HfZrLi2 (space group P4mm) by PBEsol -> elastic Debye temperature 230.4 K